First-principles data

the gas-phase abstraction Ru(chd)(CO)3 + NH2 → Ru(cyclo[CH2CHCHCHCHCH])(CO)3 + NH3, chd: 1,3-cyclohexadiene by ωB97M-V//ωB97X-D3(BJ) (remark: this method missed its lab check on transition metals' reaction enthalpies) → reaction enthalpy ΔH_r (298 K) -82.1 kJ mol⁻¹, ΔG of reaction at 100 °C and 1 bar -89.2 kJ mol⁻¹, ΔG of reaction at 200 °C and 1 bar -91.1 kJ mol⁻¹, ΔG of reaction at 300 °C and 1 bar -92.9 kJ mol⁻¹, ΔG of reaction at 400 °C and 1 bar -94.8 kJ mol⁻¹
m-HfO2, Se dopant on an O site, on the O site with 4 Hf neighbours at a mean 2.20 Å, net spin 1 μB at charge +5 and 0 μB at charge +4 by HSE06 (remark: it has rearranged away from the named sites; one charge is never the lowest (negative U); an unsure charge correction) → mass-weighted displacement ΔQ between charge states +5 and +4 2.62 amu^½ Å, maximum atomic displacement between charge states +5 and +4 0.12 Å
methylated amorphous SiO2 with 2.8 Si-CH3/nm² and 1.4 OH/nm² (model of SiOCH), reaction O-H* + SiMe3(NEt2) → O-SiMe3* + HNEt2 (SiMe3(NEt2) = (diethylamino)trimethylsilane), 1.45 nm² cell, gas at 10 Pa by transition-state theory on rev-vdW-DF2//r2SCAN+rVV10 (remark: this method missed its lab check on sticking probabilities; one patch of a glass that a learned potential made; the slab may have a lower form) → Arrhenius activation energy for reaction from the adsorbed state (250 °C) 0.53 eV, log10 of the surface reaction rate constant relative to the adsorbed state, k in s⁻¹, T = 250 °C 6.5, base-10 logarithm of the reverse rate coefficient in s⁻¹ at 250 °C 0.9, base-10 logarithm of the reactive sticking coefficient, 250 °C -5.5
4H-SiC (P63mc), N dopant on a C site adjacent to interstitial N, 4H polytype, charge +1, spin 1/2, on the quasi-cubic site of C, about Cs symmetry by DD-PBE0 on HSE06 geometries → total spin population on the C atoms 0.79 electrons, total spin population on the N atoms 0.08 electrons, total spin population on the Si atoms 0.13 electrons
freestanding (001)-oriented ZrO2 thin film 6 cation layers thick, cut from the ferroelectric orthorhombic Pca2_1 phase, polar axis c, with 1 × (O added as a peroxide) on each face per 27 Å² cell, faces named by its polarization as cut by r2SCAN on r2SCAN+rVV10 geometries (remark: not checked against measurements; the film left that phase as it relaxed, and what it became depends on the search) → surface excess energy per unit area relative to the parent crystal and gaseous O2 at 0 K, averaged over both sides 1.546 J/m², E_form from bulk monoclinic P21/c and free molecular O2 at 0 K 479.3 meV per cation, E_vac at the face with positive polarisation charge referenced to E_vac at the face with negative polarisation charge -0.12 eV
amorphous In-Ga-Zn oxide (In:Ga:Zn = 1:1:2), O atom (bonded to 3 In and 1 Zn; to 2 In and 1 Zn without the defect; 3.18 Å from the defect) at an O vacancy holding one H (charge -1; as H on metal; the missing O was bonded to 1 In, 1 Ga and 2 Zn; nearest metals Zn at 1.9 Å, Zn at 1.9 Å, In at 2.5 Å, Ga at 2.9 Å and In at 3.4 Å) by r2SCAN (remark: not checked against measurements; a learned potential made the glass; it may ionize in a larger cell; metals trap two of the electrons, and in HSE06 such forms are almost never as stable as charge +1; includes a lasting rearrangement of the glass; without the cell's charged background, about 0.2 eV higher per unit of positive charge; with the core hole its sign may differ) → initial-state O 1s core-level shift (CLS) from the mean O binding energy in the defect-free film -0.01 eV, initial-state contribution to the O 1s binding energy shift, referenced to the same atom with no defect present 0.39 eV
HfCp2Cl2 adsorbed on hydroxylated α-Al2O3(0001), with 15.3 bridging OH per nm², coverage 0.73 per nm², intact by HSE06-D3//r2SCAN+rVV10 (remark: not checked against measurements) → electronic adsorption energy ΔE_ads, exothermic negative -1.17 eV
an O vacancy with added 2 F near the interface of amorphous SiO2 on amorphous InGaZnO4, 6.4 Å into the amorphous InGaZnO4 from interface 1 by HISS (remark: one site in one model; a nearby site is lower; a lower state of another sort isn't counted; a lower structure may be missing; not checked against measurements) → binding energy of 2 F relative to free atoms (positive = bound), with the Fermi level at the valence band maximum of amorphous InGaZnO4 3.33 eV, energy required to remove 2 F as free atoms, with E_F at the mid-gap of amorphous InGaZnO4 6.88 eV
ordered Hf0.5Zr0.5O2 (Pc), interstitial H, net spin 0 μB at charge +1 and 1 μB at charge 0 by HSE06 (remark: one charge is never the lowest (negative U); from an extrapolated curve; such values missed their lab check) → relaxation energy in charge state 0, from the equilibrium geometry of charge state +1 0.90 eV, S (q = 0, from the q = +1 geometry) 18
bare Mo(110) slab, C atom (bonded to 3 H and N; one of 8 alike) of intact adsorbed Hf(NMe2)4, coverage 0.89 per nm² by r2SCAN ΔSCF on r2SCAN+rVV10 geometries (remark: not checked against measurements) → initial-state C 1s binding-energy shift vs. C bound to 3 H and N in gas-phase TDMAH, after adding the adsorbate-free substrate's work function 1.76 eV
gas-phase dissociative ionization e⁻ + Y(tBu)Cl2 → YCl2 + tBu⁺ + 2 e⁻ by r2SCAN-D4//ωB97X-D3(BJ) (remark: not checked against measurements) → thermodynamic threshold (T = 0 K) 9.10 eV
InGaZnO4 with an amorphous structure, In atom (neighbours O at 2.01, 2.07, 2.12, 2.18 and 2.44 Å; nearest metal Zn at 3.00 Å; 4.78 Å from the defect) at an O vacancy (charge +1; the missing O was bonded to 2 In and 1 Zn; nearest metals In at 1.9 Å, In at 2.2 Å, Zn at 2.5 Å, Ga at 3.4 Å and Ga at 3.6 Å) by HSE06 on r2SCAN geometries (remark: a learned potential made the glass; this form is never the stable one in HSE06) → s-projected atomic spin population (PAW sphere) 0.001 electrons, α minus β p-electron population in the atom's PAW sphere 0.000 electrons, d component of the site-projected spin magnetisation (PAW sphere) 0.000 electrons
amorphous InGaZnO_x (In/Ga/Zn molar ratio 2/1/1), In atom (neighbours O at 2.18, 2.21, 2.27, 2.32, 2.34 and 2.45 Å; nearest metal Zn at 3.03 Å; 4.38 Å from the defect) at an O vacancy (charge +1; the missing O was bonded to 1 In and 2 Ga; nearest metals Ga at 1.8 Å, In at 2.0 Å, Ga at 2.2 Å, Zn at 3.4 Å and In at 3.6 Å) by HSE06 on r2SCAN geometries (remark: not checked against measurements; a learned potential made the glass; this method's Ga and In couplings were 30 to 70% too small in two measured radicals; the isotropic part lacks core polarization; this form is never the stable one in HSE06) → isotropic part of the ¹¹⁵In hyperfine tensor 125 MHz, smallest-magnitude eigenvalue of the In-115 hyperfine matrix 123 MHz, ¹¹⁵In HFCC (intermediate-magnitude principal component) 124 MHz, largest-magnitude eigenvalue of the In-115 hyperfine matrix 127 MHz
wurtzite AlN co-doped with Mg (4.17% of cation sites) and Hf (4.17% of cation sites), stress-free, one quasi-random Al44Mg2Hf2N48 cell by r2SCAN+rVV10 → average Bader charge of Al 2.50 e, average Bader charge of Mg 1.69 e, average Bader charge of Hf 2.34 e, average Bader charge of N -2.46 e
amorphous Si3N4 with 4.3 NH2 and 4.3 NH per nm², reaction N-H* + MoCl5 → N-MoCl4* + HCl at a full inhibitor layer of 2,2,6,6-tetramethyl-3,5-heptanedione (enol) (bound by Hthd + NH2* → C11H19O2* + NH3; 1.7 per nm²), 1.16 nm² cell, gas at 10 Pa by transition-state theory on HSE06-D3(BJ)//r2SCAN+rVV10 (remark: not checked against measurements; a higher saddle may lie on the way; from a constrained structure, not a true saddle; its edge-sharing tetrahedra may be unusually reactive; its electronic state is in doubt; one patch of a glass that a learned potential made; the slab has a lower form; with estimated vibrations) → Arrhenius activation energy for reaction from the adsorbed state (400 °C) 1.48 eV, log10 of the surface reaction rate constant relative to the adsorbed state, k in s⁻¹, T = 400 °C -0.6
SiO adsorbed on NiSi(111) exposing both Ni and Si atoms by optB88-vdW//rev-vdW-DF2 (remark: the same calculation in rev-vdW-DF2 missed its lab check) → adsorbate binding energy (negative = attractive) -2.93 eV, formation energy E_f with respect to gaseous H2O, SiH4 and H2 -1.70 eV
an adatom of Sb on free-standing monolayer InSe by r2SCAN+rVV10 + SOC (remark: the same atoms are lower as another defect; such values missed their lab check) → (0/−) acceptor level above the valence band 1.34 eV, (0/−) acceptor level below the conduction band 0.71 eV, absolute (0/-1) transition level (vacuum level = 0) -4.90 eV
C (Fd-3m), vacancy of C next to a vacancy of C, charge 0, spin 1, about C2 symmetry, nucleus: C with 4 C at 1.54 to 1.55 Å, 2.43 Å from the atom with the most spin, mean of 2 alike by r2SCAN on HSE06 geometries (remark: the ground state is unsure; may be spin-contaminated; in a test radical the isotropic part was over 25% off the all-electron value) → isotropic HFCC for ¹³C 16.1 MHz, b(¹³C) (where A∥ = a + 2b) 2.19 MHz
pair of neutral Al and Sr atoms in vacuum, lowest electronic state found, relative to the separate atoms by scalar-relativistic ωB97M-V (remark: not checked against measurements) → interaction potential at an internuclear distance of 1.8 Å 7.461 eV, interaction potential at an internuclear distance of 2 Å 4.247 eV, interaction potential at an internuclear distance of 2.2 Å 2.275 eV, interaction potential at an internuclear distance of 2.4 Å 1.128 eV, interaction potential at an internuclear distance of 2.6 Å 0.529 eV, interaction potential at an internuclear distance of 2.8 Å 0.118 eV
the aqueous equilibrium [Ga(C2HO4)(H2O)5]²⁺ ⇌ [Ga(C2O4)(H2O)4]⁺ + H2O + H⁺, ligand, in any protonation state: oxalate by ωB97M-V/SMD//B3LYP-D4 with 12 explicit outer waters plus a DLPNO-CCSD(T) correction found without them (remark: the same calculation in ωB97M-V/SMD missed its lab check; the method's mean absolute error on like measurements is 1.9 log units) → acid ionization constant (pK_a) at 25 °C -5.3
gaseous Ir(N2), name: (dinitrogen)iridium by binary-encounter-Bethe (BEB) theory on Hartree-Fock orbitals with an ωB97M-V threshold (remark: not checked against measurements; Hartree-Fock's electronic state may differ from DFT's) → total cross section for ionization by electron impact at 70 eV 9.02 Å², total cross section for ionization by electron impact at 100 eV 8.83 Å², total cross section for ionization by electron impact at 200 eV 7.18 Å², total cross section for ionization by electron impact at 500 eV 4.34 Å², total cross section for ionization by electron impact at 1000 eV 2.66 Å²
AlHCl(ads) → AlCl(ads) + H(ads) on NiAl(110) with mixed Al/Ni termination by r2SCAN+rVV10//rev-vdW-DF2 (remark: the same calculation in rev-vdW-DF2 missed its lab check) → energy barrier for the surface reaction from the adsorbed initial state 0.06 eV
amorphous In-Ga-Zn oxide (In:Ga:Zn = 1:2:1), O atom (bonded to 1 In and 2 Ga at 1.80 to 2.12 Å), defect-free, quenched sample 2 by r2SCAN with semicore states (remark: such values missed their lab check; a learned potential made the glass) → NQCC C_Q for ¹⁷O 4.40 MHz
reaction Ir(MeCp)(cod)* → Ir(cod)* + (MeCp)* on Ir(111) precovered with 0.6 (MeCp) per nm², 1.61 nm² cell, cod: 1,5-cyclooctadiene by RPBE//rev-vdW-DF2 (remark: the saddle is mainly another motion than the bond's breaking; it binds differently on the clean surface; the clean surface's value is doubtful) → ΔΔE_TS (covered − clean, each vs. gas phase) 0.57 eV